{"compound": "SiGe7", "space_group": "R3", "method": "LAK", "remark": "doubtful: it includes the strain energy of another functional's geometry", "energy of mixing from Ge and Si in the R-3 structure [meV/atom]": 16.70}